formula & space group & system & functional & result \\
\hline
P2Si6Zn & I4_1/amd & - & HSE & theoretical least direct gap 0.71 eV \\
LaRu2Ga2B & P4/mmm & spin-orbit: if heavy & r²SCAN & resistivity at 300 K of a square wire 8 nm wide in r2SCAN, with any correction for spin-orbit coupling 52.3 μΩ cm \\
C4MoSc2V & R-3m & - & r²SCAN & volume 10.8 Å³ per atom \\
K8NbMo7O24 & Pm-3m & - & r2SCAN, for the best-conducting or the mean polarisation & energy of the lowest plasmon for the best-conducting or the mean polarisation 2.04 eV \\
PtZn3 & Pm-3m & (211) surface & r²SCAN & work function 4.54 eV \\
HfMo5Nb6 & P3m1 & - & r2SCAN with the coupling to phonons & Sommerfeld coefficient γ in r2SCAN 46.56 mJ/(mol K²) \\
IrSn & P6/mmm & - & r²SCAN & formation energy -0.17 eV per atom \\
F3GaMg & P4mm & - & r²SCAN & density 3.96 g/cm³; cohesive energy 4.31 eV/atom \\